| crystal | symmetry | system | theory | result |
|---|---|---|---|---|
| Ti2ZrMoSe6S2 | C2 | - | PBEsol+DMFT | largest screened d-shell local moment in the paramagnetic phase 1.180 μB; largest instantaneous d-shell magnetic moment 2.089 μB |
| Co3Pt4Ni2 | C2/m | (100) facet, thickness t = 7.8 Å | PBEsol+DMFT | largest screened d-shell local moment in the paramagnetic phase 1.798 μB; largest instantaneous d-shell magnetic moment 1.996 μB; ratio of the quasiparticle effective mass to the band mass 3.923 |